Simulation summary

Formula, Symmetry, Method, Compression modulus [GPa]
Y₂AgGa, Amm2, HSE06, 66
Zr₃Cu₂, I4/mmm, SevenNet-l3i5 (machine-learned potential), 90